DFT results

Ni₄Al₅S (I4/mmm) / DFT (r2SCAN) / ΔEf: -0.6 eV atom⁻¹
WNiPt(001) slab (C2/c), NSP calculation / DFT (r2SCAN) / surface energy σ: 2.3 J/m^2
PtMoO₄(111) slab (C2/c), on: cation / DFT (r2SCAN) / H₂O adsorption energy at a metal or metalloid cation site: -2.17 eV / NH₃ adsorption energy at a metal or metalloid cation site: -3.01 eV / H₂O adsorption energy minus NH₃ adsorption energy on a metal/metalloid cation: 0.83 eV
Mg5TeSe3S (Cm), (010) surface / r2SCAN+rVV10 / surface energy σ: 0.9 J/m^2
Ni₇CuSi₁₆ (Fm-3m) / DFT (r2SCAN) / cell volume per atom: 13 Å^3/atom
RbB₄CN₃ (Pmma) / DFT (r2SCAN) / ΔEf: -1.0 eV atom⁻¹
BaH2 (Fm-3m) / HSE06 with spin-orbit coupling where it matters, averaged at 300 K, over all directions / direction-averaged hole mass from HSE06: 0.45 m0
ScIr₂Si₂(116) slab (I4/mmm) / DFT (r2SCAN) / surface energy σ: 1.9 J/m^2
RbTl₂I₃ (P-3m1) / DFT (r2SCAN) / bulk elastic modulus: 16 GPa
Cu₄MgBeSi₂Te₈ (P-4) / hybrid DFT (HSE06) / calculated E_gap: 1.4 eV
LiReN2 (P63/mmc), (0001) surface / DFT (r2SCAN) (remark: may be polar) / surface energy σ: 2.7 J/m^2
LiSbTeO₆ (R3) / DFT (r2SCAN) / magnetization M: 0.0 μ_B/atom
UO2(SO4) (P21/c), compare: structure / BEEF-vdW against the same structure relaxed again (remark: relaxed again to a volume 12% larger than its try's) / BEEF-vdW energy relative to the lower-energy structure reported in its trial: 23 meV per atom
ThB4O8 (Pnma) / hybrid DFT (HSE06) / calculated E_gap: 6.8 eV
TiW2Cd (P4/nmm) / DFT (r2SCAN) / magnetization M: 0.0 μ_B/atom
ordered V₄Ge₀.₅Si₄.₅As₃ (Pmm2) / DFT (r2SCAN) / magnetization M: 0.0 μ_B/atom
CaCu2O4 (Ccce) / DFT (r2SCAN) / ΔEf: -1.4 eV atom⁻¹
CaFeO2 (R-3m), (10-14) surface / RPBE / RPBE E_ads(CO₂, molecular): -0.39 eV
PdPtAl4 (P4/mmm) / DFT (r2SCAN) / ΔEf: -0.8 eV atom⁻¹
KCaNi₄P₄ (P4/mmm) / DFT (r2SCAN) / ΔEf: -0.7 eV atom⁻¹
TaNb29O31 (P4) / DFT (r2SCAN) / cell volume per atom: 12 Å^3/atom
BaLu₂Se₄ (Pnma) / r2SCAN+rVV10 / bulk elastic modulus: 60 GPa
BiAlTeO₆ (P312) / DFT (r2SCAN) / bulk elastic modulus: 156 GPa
Pd20In4B3 (P-3m1), (0001) surface, slab: large / RPBE / carbon adsorption energy calculated with the RPBE functional: 4.01 eV / adsorption energy of CH₃ calculated with the RPBE functional: 1.02 eV / RPBE ΔΔE_ads (C − CH₃): 2.99 eV
Zr₃TiO (Pm-3m) / DFT (r2SCAN) / bulk elastic modulus: 138 GPa
LaNiGa (P4/nmm) / DFT (PBEsol) / shear modulus G: 10 GPa / Young modulus: 29 GPa
BiScO₄ (Pca2₁) / r2SCAN+rVV10 / cell volume per atom: 13 Å^3/atom
Hf₃CoIrCuInSb₂ (Pm) / DFT (r2SCAN) / magnetization M: 0.0 μ_B/atom
LiMg₄AlV₄O₁₀ (C2/m) / r2SCAN+U / shear modulus G: 119 GPa / Young modulus: 290 GPa
Sr₂YAlO₅ (Imma) / DFT (r2SCAN) / calculated E_gap: 3.4 eV
W2Se3S (Cmce) / the study of doping limits (r2SCAN+rVV10, against HSE06's band edges) / n-type doping limit below the conduction band minimum: -0.99 eV
Ga₃SbO₆F₂ (Cmmm) / optB86b-vdW / magnetization M: 0.0 μ_B/atom